Formula, System, Method, Remark, Principal ⁵⁵Mn hyperfine value (smallest in size) [MHz], Principal ⁵⁵Mn hyperfine value (middle in size) [MHz], Principal ⁵⁵Mn hyperfine value (largest in size) [MHz], Core-polarization part of the isotropic ⁵⁵Mn hyperfine coupling [MHz]
monoclinic hafnium dioxide, "manganese substitutional on hafnium, charge 0, spin 3/2, about C1 symmetry, nucleus: Mn with 6 O at 1.84 to 2.16 Å, part of the defect and with the most spin", HSE06, "transition-metal guests' couplings missed their lab check; the orbital term is left out, and may be large", -115, -128, -132, -267